Formula & Symmetry & Case & Theory & Remark & Result \\
\hline
AlMn$_{6}$Sn$_{5}$Zr & P$\bar{6}$m2 & - & r2SCAN & - & magnetic moment 1.5 μ_B/atom \\
AlAs$_{2}$In$_{4}$P$_{3}$ & Cm & As-site Si, 1 in 6 & HSE06 & doubtful: it includes the strain energy of another functional's geometry & energy of substitution 2.3 eV \\